Crystal; Symmetry; Functional; Intensity reflection coefficient at 450 nm [%]; Intensity reflection coefficient at 550 nm [%]; Intensity reflection coefficient at 633 nm [%]; Intensity reflection coefficient at 650 nm [%]
InPdZr2; P4/mmm, No. 123; r²SCAN; 44; 47; 51; 52
CaPSc; I4/mmm, No. 139; r²SCAN; 35; 23; 24; 24
NiS5Y6; C2/m, No. 12; r²SCAN; 25; 36; 44; 45
AlHfNTi2; P4/mmm, No. 123; r²SCAN; 53; 52; 47; 45
LaY3Se4; P63/mmc; r²SCAN+rVV10; 13; 47; 68; 70
BaGe2Mg2; P4/nmm, No. 129; r²SCAN; 49; 39; 34; 34
Al6CuLa2Zn; P4mm, No. 99; r²SCAN; 57; 59; 60; 60
AuMg3Pd4; Pmmm, No. 47; r²SCAN; 58; 61; 63; 64
Ga2PdSr; R-3m, No. 166; r²SCAN; 33; 48; 55; 57
Ca3In3Rh2; P-62m, No. 189; r²SCAN; 59; 54; 56; 58
AuN2SnTi4; P-6m2, No. 187; r²SCAN; 54; 57; 54; 53
GeIr; P6_3/mmc, No. 194; r²SCAN; 48; 61; 63; 63
AgAu2Ca5; I4/mcm, No. 140; r²SCAN; 71; 74; 74; 74
InLaRh; C2/m, No. 12; r²SCAN; 45; 51; 53; 53
Ru2ScSi2; I4/mmm, No. 139; r²SCAN; 40; 48; 47; 47
ZrRh; Cmcm; r²SCAN; 43; 51; 53; 55
Se3SnTl4; I4/mcm, No. 140; r²SCAN+rVV10; 54; 50; 48; 48
Mg3Ru2Sn3Zn; P-62m, No. 189; r²SCAN; 49; 48; 48; 49
CPdTi2; P6_3/mmc, No. 194; r²SCAN; 44; 45; 42; 42
Te4Zr; P4/mcc, No. 124; r²SCAN+rVV10; 44; 42; 38; 37
Ni2Sr3; Cmmm, No. 65; r²SCAN; 51; 50; 48; 48
AuYZn4; P-6m2, No. 187; r²SCAN; 53; 50; 56; 56
Ir6Mg5Zr; Cmmm, No. 65; r²SCAN; 50; 53; 53; 52
Ru4Sn6Y; I-42m, No. 121; r²SCAN; 49; 46; 44; 45